{"formula": "SrAg2SnS3Se", "sg": "P1", "case": "-1.5% uniaxial strain along [010]", "xc": "DFT-HSE06", "computed E_gap [eV]": 1.09}
{"formula": "Al5Ga3N6Sb2", "sg": "Cm", "xc": "DFT-HSE06", "computed E_gap [eV]": 0.00}